Calculated properties

Q: What does rev-vdW-DF2 give for a single Mg_Si substitution 0.6 Å below the Si-terminated (10-11) surface of hexagonal MoSi2?
A: The signed vertical distance of Mg above the clean slab's top atoms is -0.04 Å, the Δr(Mg) relative to the lattice site is 0.53 Å, the nearest Mg–Si separation is 2.71 Å, the nearest Mg–Mo separation is 2.84 Å, the Bader charge on Mg is 1.37 e and the maximal displacement magnitude among host atoms is 0.11 Å.